crystal	symmetry	system	method	remark	result
ZnSnO₂	Pmm2	-	LDA	doubtful	mh* (harmonic average over directions) 1.496 mₑ
PtCu₄	R3̄m	(0001)-plane biaxial strain: +1.5%	r2SCAN	doubtful	strain energy Es 5.775 meV per atom
La2LuAlO6	C2/m	-1.2% uniaxial strain along [010]	PBE0@PBE	-	calculated E_gap 6.72 eV
CoPd	P6̄m2	-	PET-OMat-S (machine-learned potential)	-	ΔEf 0.10 eV atom⁻¹
Sn2GeSi	R3m	+2.4% biaxial strain in the (0001) plane	PET-OMat-S (machine-learned potential)	-	atomic volume 30.1 Å^3/atom
Zr2As3PS12	Pm	-	PBE	-	mh* (harmonic average over directions) 0.900 mₑ
YScAlN₃	I4mm	-	MACE-MPA-0 (machine-learned potential)	without LO-TO splitting	highest phonon wavenumber at q = 0 (without LO–TO splitting) 686 cm⁻¹
MoGeSi	I4mm	-	PBE	-	polycrystalline shear modulus in the Voigt-Reuss-Hill approximation 149.6 GPa; Hill-averaged Young's modulus 351.7 GPa; elastic stiffness constant C11 338.5 GPa; elastic stiffness constant C12 111.1 GPa; elastic stiffness constant C13 85.28 GPa; elastic stiffness constant C33 385.4 GPa